Calculated properties

According to r²SCAN, W at the Σ27 (115)[1-10] symmetric tilt grain boundary in fcc Cu (one solute atom per 1.00 nm²) (remark: not checked against measurements) has a ΔE_seg,FS from substitutional bulk Cu, minimum-energy site on either fracture surface, negative if bound of -0.23 eV.
At the r²SCAN level, W at the coincidence-site interface formed by joining Cu(111) to Ti(0001) (1 solute per 0.66 nm², 4:3 surface unit cell match, twist angle 30°, Ti strain -0.6% and -0.6%) (remark: not checked against measurements; an idealized interface, with no sites tried inside the Ti; the conductor would break within itself first) shows a surface segregation energy, substitutional solute in bulk Cu to the Cu fracture surface, negative if bound of 0.04 eV.